First-principles data

[MACE-MPA-0 (machine-learned potential)] Fe2Ni9Si (space group P4/mmm): mean atomic volume = 11.0 Å^3/atom
[DFT-PBEsol] TiZnAl (space group P63/mmc): K0 = 119 GPa
[optPBE-vdW] ScPt2Zn2 (space group P4/mmm), with the lattice vectors of LaPt2Zn2: DOS near EF (about ±0.2 eV) = 0.569 states/eV per atom
[DFT-r2SCAN] Mn2TaS4 (space group C2/m) (remark: doubtful: it relaxed to a cell whose proportions differ from the given one's by over 8%): calculated electronic band gap = 0.00 eV
[DFT-PBEsol] CuGeP2 (space group Fdd2): DOS near EF (about ±0.4 eV) = 0.439 states/eV per atom
[DFT-PBEsol] In2SnGeGa2S6 (space group Amm2): mean atomic volume = 20.4 Å^3/atom
[PET-OMat-S (machine-learned potential)] copper, under uniaxial strain of +3% in the [001] direction: strain energy per atom = 2.562 meV per atom, uniaxial stress σ (positive in tension) = 2.396 GPa
[DFT-r2SCAN] TiCoGa2 (space group Cmcm): K0 = 151 GPa
[DFT-PBEsol] TaCo2 (space group Fd-3m), under uniaxial strain of -3% in the [111] direction: net spin moment = 0.19 μB per atom
[B3LYP] YGe3O6H3 (space group R3m): calculated Eg^dir = 3.801 eV
[HSE03+SOC] NbW3Ni4Ge4 (space group Pm), under biaxial strain of +0.75% in the (001) plane: DOS near EF (about ±0.4 eV) = 0.326 states/eV per atom
[DFT-r2SCAN] Ba2SrZr2TiO9 (space group P-3m1): mean atomic volume = 13.9 Å^3/atom
[N12] SrLaO4 (space group C2/m), ordered, space group C2/m, 54% unlike pairs: DOS near EF (about ±0.4 eV) = 0.981 states/eV per atom
[HSEsol] RhNi3 (space group Pmmn) (remark: doubtful: the cell isn't fully relaxed): DOS near EF (about ±0.2 eV) = 0.417 states/eV per atom, electron spin polarization in an energy window around EF = -45.34 %, max. atomic spin moment ms = 1.132 Bohr magnetons
[vdW-DF3-opt1] CaLaCu2Pb2 (space group P-3m1): mean atomic volume = 23.6 Å^3/atom
[DFT-r2SCAN] Cu4Zr2Te5S (space group Cm): mean atomic volume = 24.5 Å^3/atom